Calculated properties

With hybrid DFT (HSE06), we obtain for an O vacancy plus added NH near the interface between amorphous Al2O3 and the amorphous InGaZnO4 beneath it (d_int = 0.2 Å (in a-InGaZnO4, from interface #1)) (remark: one site in one model; a metastable level; the glass itself may hold the carrier; this method missed its lab check) a transition level above valence band of amorphous InGaZnO4 (+1/0) of 0.97 eV.

Calculations on an interstitial boron impurity at a Σ5 [001](310) symmetric tilt boundary in NiAl (CsCl structure) (with 3.86 solute atoms per square nanometre) with PBEsol + Landauer transport (remark: the same calculation in r2SCAN missed its lab check on pure metals' clean boundaries) yield a specific resistance added to the clean boundary's of 0.256 fΩ m², a specific resistance of 0.812 fΩ m², a mean electron reflection probability of 45.0 % and a Landauer conductance per area of 0.5537 ×10¹⁵ S/m².

With B3LYP-D4/C-PCM with no outer waters, we obtain for [Ru(C5H7O2)(OH)(H2O)3]+ in aqueous media (octahedral, doublet, ligand bound by 2 carbonyl O; ligand, in any protonation state: acetylacetonate) a highest harmonic wavenumber of 3800 cm-1.

With detailed balance with unit sticking on r2SCAN+rVV10//rev-vdW-DF2, we obtain for CO2 adsorbed on Ni/Si-terminated NiSi(010) (axes b < a < c) (remark: the same calculation in rev-vdW-DF2 missed its lab check on binding energies) a log10 of the desorption rate constant in s⁻¹ (200 °C) of 2.3, a log10 of the desorption rate constant in s⁻¹ (300 °C) of 4.7 and a log10 of the desorption rate constant in s⁻¹ (400 °C) of 6.3.